{"formula": "Ag impurity at the bcc Mo Σ9 (114)[1-10] symmetric tilt GB", "case": "substituting for Mo, 2.37 solute atoms per nm²", "xc": "DFT (r2SCAN)", "minimum Ag–Mo separation [Å]": 2.79, "Bader-analysis charge state of the silver solute (negative = electrons gained) [e]": -0.32, "additional expansion perpendicular to the boundary plane vs. the clean boundary [Å]": 0.07}